We ran PBEsol on a (11-20) slab of Al6CuNiPt2 (space group No. 156) (4.1-Å-thick slab) and found that its surface energy is 1.60 J m⁻².

We ran r2SCAN+SOC on a (11-20) slab of CuIn4Pt2 (space group No. 166) (4.3-Å-thick slab) (remark: doubtful: it includes the strain energy of another functional's geometry) and found that its surface energy is 0.96 J m⁻².

When a (0 0 1) slab of GeSe3Sr (space group No. 12) (4.7-Å-thick slab) is calculated with PBEsol, the surface energy is 0.17 J m⁻².

We ran PBEsol on a (0 1 0) slab of MoPd5 (space group No. 65) (17.4-Å-thick slab) and found that its surface energy is 1.69 J m⁻².

When a (1 0 0) slab of AgCuHgS4Si (space group No. 82) (13.8-Å-thick slab) is calculated with LDA (remark: doubtful: it includes the strain energy of another functional's geometry), the surface energy is 0.79 J m⁻².

When a (0 0 1) slab of CoNi2 (space group No. 71) (14.7-Å-thick slab) is calculated with MEAM (force field), the surface energy is 2.02 J m⁻².

When the (110) surface of Zr3Pd5 (space group P4/mmm) (12.2 Å film) is calculated with HSE06 (remark: doubtful: it includes the strain energy of another functional's geometry), the surface energy is 1.53 J m⁻².

We ran PBEsol on a (0 1 0) slab of BaIr2Sn2 (space group No. 70) (11.5-Å-thick slab) and found that its surface energy is 1.06 J m⁻².

We ran HISS on the (0001) surface of Fe3Ni (space group R-3m) (4.0 Å film) (remark: doubtful: it includes the strain energy of another functional's geometry) and found that its surface energy is 1.98 J m⁻².

When a (10-10) slab of kotulskite (PdTe) (space group No. 194) (10.8-Å-thick slab) is calculated with r2SCAN, the surface energy is 0.45 J m⁻².

When the (110) surface of Sc2ZnAl (space group P4/mmm) (4.7 Å film) is calculated with mBEEF (remark: doubtful: it includes the strain energy of another functional's geometry), the surface energy is 1.36 J m⁻².

We ran SevenNet-0 (machine-learned potential) on a (1 0 0) slab of CoIr3Ru (space group No. 12) (9.7-Å-thick slab) and found that its surface energy is 2.91 J m⁻².